r2SCAN+U run on SnV₃O₉ (P1̄, No. 2) finished: E_form = -2.23 eV per atom
r²SCAN run on calcium orthotellurate (R3̄, No. 148) finished: r2SCAN-BTE phonon thermal conductivity at room temperature, maximised over all directions = 9.16 W/(m·K)